Within PBEsol, the Sb_Te defect (3-fold site) in CsGdCdTe3 (Cmcm) (1 in 18) is found to have a total spin magnetic moment of the cell of 41 μB and a highest spin moment of any atom of 6.906 μB.
Within MACE-MPA-0 (machine-learned potential), the (110) surface of NiFe (P4mm) (7.1 Å film) is found to have a surface energy of 2.46 J/m².
The (110) surface of Li2MgTl (Fm-3m) (9.4 Å film) was studied in PET-MAD-S 1.6 (machine-learned potential), where its surface energy equals 0.64 J/m².
The (001) surface of alpha-tin (Fd-3m) (16.4 Å film, hydrogen-capped) was studied in PBEsol, where its EA equals 4.48 eV.
Within PBEsol, a neutral H interstitial in RuO2 (P42/mnm) (24-atom cell) is found to have a max. displacement of host atoms of 0.266 angstrom.
SnPbAl4O8 (Pm) was studied in PBEsol, where its density equals 4.717 g cm⁻³, its ⟨dNN⟩ equals 1.828 angstrom, its a equals 5.072 angstrom, its b-axis length equals 8.405 angstrom, its lattice parameter c equals 5.239 angstrom and its β (conventional cell) equals 117.7 degrees.
The (100) surface of ordered Si0.5Ge0.5 (Imm2) (3.9 Å film, hydrogen-capped) was studied in PBE (remark: doubtful: it includes the strain energy of another functional's geometry), where its γ (relative to bulk and molecular H2) equals 0.113 J/m².
The neutral Va_W defect (site 2 of 2) in a sheet of NbW2S3Se3 (27-atom cell, from the pure elements) was studied in PET-OMat-S (machine-learned potential), where its energy of formation equals 5.40 eV.
Within PBEsol, rutile-type tungsten dioxide is found to have an a of 4.965 angstrom, a lattice parameter c of 2.673 angstrom, a density of 10.88 g cm⁻³, a ⟨dNN⟩ of 1.968 angstrom and a minimum interatomic distance of 1.968 angstrom. In the lab, WO2 (MoO2 type, monoclinic, P21/c) shows a density of 10.82 g/cm³ (X-ray).
InGaAlAs3 (P3m1) was studied in PBEsol, where its atomic volume equals 24.6 Å³/atom.
Within HSEsol, a two-dimensional structure of Sc4SeTe2S3 (remark: doubtful: it includes the strain energy of another functional's geometry) is found to have a mixing energy relative to isostructural Sc4SeTe5 and Sc4SeS5 sheets of 55.69 meV/atom.
Within PBEsol, ordered Cd0.5Mg0.5S (P3m1) is found to have an a of 4.076 angstrom, a lattice parameter c of 6.578 angstrom, a density of 3.523 g cm⁻³, a ⟨dNN⟩ of 2.469 angstrom and a minimum interatomic distance of 2.451 angstrom.
The (010) surface of lithium cuprate (Immm) (3.7 Å film) was studied in PBEsol, where its work function equals 2.81 eV.
The (100) surface of Si5C (I-4m2) (3.6 Å film, hydrogen-capped) was studied in MACE-MPA-0 (machine-learned potential), where its γ (relative to bulk and molecular H2) equals -0.310 J/m².
Within revPBE, a sheet of In6TeS2Se3 (remark: doubtful: it includes the strain energy of another functional's geometry) is found to have a mixing energy relative to isostructural In2TeSe and In2SSe sheets of -8.333 meV/atom.
The (11-20) surface of LaCuGe (P63/mmc) (6.4 Å film) was studied in PBEsol, where its density of electronic states g(E) within roughly 0.2 eV on either side of the Fermi level equals 0.857 states/eV per atom.